Calculated properties

We ran DFT (r2SCAN) on Se(Sb) in orthorhombic AgK₂Sb (Cmcm, #63) (with 8.33% selenium) and found that its a-axis length is 10.44 Å, its cell length b is 8.316 Å, its unit-cell parameter c is 6.255 Å, its average bond length at the dopant site (2 nearest neighbors) is 2.630 Å and its lattice volume change on a per-atom basis is -0.963 %.
When orthorhombic Ga₆Ni₅(001) (Immm, #71) (film 5.9 angstroms in thickness) is calculated with DFT (r2SCAN), the surface energy σ is 1.28 J m⁻².
We ran DFT (PBEsol) on tetragonal InRh₃Mg₂(110) (P4/mmm, #123) (film 4.4 angstroms in thickness) and found that its surface energy σ is 1.62 J m⁻².
When tetragonal ZnRuSc₄ (P4/mmm, #123) is calculated with OFR2 (remark: doubtful: it includes the strain energy of another functional's geometry), the E_form is -0.33 eV/atom.
We ran DFT (r2SCAN) on a neutral N vacancy (site 6 of 6) in Ga2AlN3 (Pm) (24-atom cell) and found that its average nearest-neighbor outward relaxation at the defect site is -0.068 Å and its maximum host-atom displacement is 0.099 Å.
We ran r²SCAN+SOC on tetragonal Mo₂WTa₃(110) (P4/mmm, #123) (film 9.0 angstroms in thickness) and found that its DOS within ~0.2 eV of E_F is 0.791 states/eV per atom.
When a thin (10-10)-oriented layer of Al₅CuY₃ (around 12 Å in thickness, indices relative to the ordered structure's axes, outermost Y exchanged for Lu) is calculated with DFT (r2SCAN), the vacuum work function is 3.61 eV.
When neutral Vac(Ge) (site 7 of 7) in orthorhombic Ge₇C (Imm2, #44) (supercell size: 32 atoms, chemical potential limit: Ge-rich) is calculated with rev-vdW-DF2 (remark: doubtful: it includes the strain energy of another functional's geometry), the formation energy E_f is 0.35 eV.
We ran DFT (LDA) on Ru(Zr) in orthorhombic calcium zirconate (on 1 of 8 sublattice sites) and found that its net μ_spin per cell is 2 μ_B and its largest on-site spin moment is 1.308 μ_B.
When tetragonal Pt₈Ta(110) (I4/mmm, #139) (film 5.9 angstroms in thickness) is calculated with BEEF-vdW, the vacuum work function is 5.61 eV.
We ran DFT (r2SCAN) on rhombohedral BiSrO₃ (R3, #146) and found that its bulk modulus is 95 GPa.
We ran SG4 on a thin (101)-oriented layer of CoNb₂ (around 10 angstroms thick, outermost cobalt swapped out for iron) and found that its vacuum work function is 4.11 eV.